Calculated properties

r2SCAN+rVV10 with HSE06 band edges gives F-43m BP(110) on Pm-3m SrTiO3(110) a ΔEv (film relative to the substrate) of 2.76 eV and a ΔEc (film relative to the substrate) of 1.38 eV. r2SCAN+rVV10 predicts that a cubic ZrO2(111)/Sr3SiO5(101) junction has a work of separation per unit area of 1.67 J m⁻², a minimum distance across the interface d_min of 1.95 Å and an interface dipole potential of 1.76 eV. r2SCAN with HSE06 band edges gives HfMo2 deposited on Ge(110) (remark: this method failed its lab check) an electron barrier height of 0.31 eV and a hole barrier height of 0.34 eV. r2SCAN gives Zr-for-Mo substitution at the MoSi2/Si interface, MoSi2(001) ∥ Si(110) (0.8×10¹⁴ per cm²) (remark: the contact is strongly strained; an idealized interface; this method failed its lab check) an interfacial segregation energy relative to bulk MoSi2 of -1.57 eV. r2SCAN+rVV10 predicts that Pm-3m Ca3PN(110) on F-43m AlP(110) has a work of separation per unit area of 0.98 J m⁻², a minimum distance across the interface d_min of 1.84 Å and an interface dipole potential of -2.41 eV. r2SCAN+rVV10 predicts that a ZrSiSe(001)/Si2CN4(100) junction has a minimum distance across the interface d_min of 3.26 Å and an interface dipole potential of 0.05 eV. r2SCAN+rVV10 gives a RbO(001)/InOF(101) junction a work of separation per unit area of 0.60 J m⁻², a minimum distance across the interface d_min of 2.76 Å and an interface dipole potential of -3.46 eV. r2SCAN+rVV10 predicts that Co(0001) bonded to TiSi2(010) (C49 type) has an interlayer distance at the interface of 1.80 Å. r2SCAN+rVV10 predicts that Im-3m Ta(100) on P42/mnm IrO2(110) has a work of separation per unit area of 5.58 J m⁻², a minimum distance across the interface d_min of 2.11 Å and a contact potential difference Φ(film) − Φ(substrate) of -1.68 eV. r2SCAN+rVV10 predicts that an YbHg(100)/SrMoO4(001) junction has a minimum distance across the interface d_min of 2.24 Å and an interface dipole potential of -0.48 eV. HSE06 + spin-orbit coupling gives the HgZnSe (Hg fraction 0.5625)/HgZnSe (Hg fraction 0.4375) interface grown on InP(001) a ΔEc (second layer relative to the first layer) of 0.209 eV, a ΔEv (first layer relative to the second layer) of 0.087 eV, a calculated bandgap of the first layer of 0.690 eV and a calculated bandgap of the second layer of 0.986 eV. r2SCAN+rVV10 gives a Tc(0001)/NbSe2(0001) junction a work of separation per unit area of 2.02 J m⁻², a minimum distance across the interface d_min of 2.51 Å and a contact potential difference Φ(film) − Φ(substrate) of -0.84 eV. r2SCAN+rVV10 gives a Ni2Si(101)/ilmenite-type CaSnO3(10-14) junction (remark: this method failed a lab check: work of separation) a work of separation per unit area of 1.69 J m⁻². r2SCAN+rVV10 with HSE06 band edges gives LaYO3(100) on an OsSb2(010) substrate a ΔEv (film relative to the substrate) of -2.07 eV and a ΔEc (film relative to the substrate) of 3.40 eV. r2SCAN predicts that Cr3Si deposited on Si(100), with segregated Te has a specific interfacial energy of 1.87 J m⁻². r2SCAN+rVV10 gives P6/mmm BaAg5(11-21) on Cmc21 Si2N2O(110) (remark: this method failed a lab check: work of separation) a work of separation per unit area of 1.78 J m⁻².